{"formula": "Ba2OTe", "sg": "P4/nmm", "case": "tellurium interstitial", "xc": "HSE06", "remark": "further charges may be stable", "(+/2+) thermodynamic transition level above the valence band edge [eV]": 0.46, "(+/2+) thermodynamic transition level below the conduction band edge [eV]": 2.15, "(0/+) thermodynamic transition level above the valence band edge [eV]": 0.58, "(0/+) thermodynamic transition level below the conduction band edge [eV]": 2.02, "(2-/0) thermodynamic transition level above the valence band edge [eV]": 2.33, "(2-/0) thermodynamic transition level below the conduction band edge [eV]": 0.27}
{"formula": "lithium beryllium nitride LiBeN", "sg": "P2_1/c", "case": "substitutional carbon impurity at the nitrogen site", "xc": "r2SCAN with HSE06 band edges", "unpaired electron count at charge +1": 2, "unpaired electron count at charge 0": 1, "unpaired electron count at charge -1": 0.00}